First-principles data

SOGGA predicts that ZrVNbSb [I4/mmm] has a mean atomic volume of 18.1 Å³ per atom.

PBEsol predicts that Sb$_{2}$CrO$_{2}$S$_{3}$ [I4/mmm, no. 139] (spins ferromagnetic) has a computed bandgap energy of 0.00 eV.

HSE06 predicts that Pb$_{3}$Mg$_{3}$SSe$_{5}$ [P3m1, no. 156] has a computed min. direct gap of 1.405 eV and an orientationally averaged effective hole mass (harmonic average) of 0.264 m_0.

SevenNet-l3i5 (machine-learned potential) gives PdAu$_{4}$Ag$_{3}$ [I4/mmm, no. 139] (+1.2% biaxial strain in the (001) plane) a mean atomic volume of 17.8 Å³ per atom.

HSE06 predicts that Sn5SSe3Te [I4mm] (at 0.5 GPa) has a computed bandgap energy of 0.18 eV.

rev-vdW-DF2 predicts that TaVSSe$_{3}$ [P3m1, no. 156] has a density of 6.893 g/cc, an average distance from each atom to its closest neighbor of 2.503 angstrom, a unit-cell parameter a of 3.377 angstrom, a c-axis length of 12.22 angstrom and an average of the 6 shortest interatomic distances from the V site of 2.493 angstrom.

PBEsol+D3(BJ) gives Mg$_{2}$SiO$_{4}$ [P$\bar{3}$m1, no. 164] an orientationally averaged effective hole mass (harmonic average) of 3.402 m_0.

PBEsol predicts that K$_{2}$AlF$_{6}$ [P$\bar{3}$m1, no. 164] has a formation energy per atom of -2.82 eV per atom.